Calculated properties

r2SCAN meta-GGA gives CrFe4Rh (F-43m, No. 216) (remark: doubtful) a Poisson's ratio (Hill) of 0.299, a longitudinal sound velocity vl (polycrystalline) of 6.040 km/s, a transverse elastic wave velocity in the polycrystal of 3.233 km/s and an elastic Debye temperature θD of 457.1 K.